[HSE06] CrCu8(110) (I4/mmm), thickness t = 10.8 Å: net moment = 0.49 μB per atom
[LDA] Cs2ScCoBr6(10-10) (P-3m1), thickness t = 19.7 Å: electron affinity = 2.67 eV
[PBEsol] vanadium aluminium carbide MAX phase, chromium atom occupying an aluminum lattice site, with 25% chromium: density of states within about 0.4 eV of the Fermi level = 0.577 states/eV per atom
[PET-MAD-S 1.6 (machine-learned potential)] ScSe (P-6m2), (11-20) surface, 12.6 Å film: surface energy = 1.08 J/m²